First-principles data

Within PBEsol on HSE06 geometries, a pair made of nitrogen incorporated on the oxygen sublattice and silicon incorporated on the hafnium sublattice in baddeleyite-type HfO2 (+2 charge state, spin-1/2, at the O site with 3 Hf neighbors at an average distance of 2.08 Å, near-C1 symmetry) is found to have a total spin population on the Hf atoms of 0.01 electrons, a total spin population on the N atoms of 0.67 electrons, a total spin population on the O atoms of 0.31 electrons and a total spin population on the Si atoms of 0.00 electrons.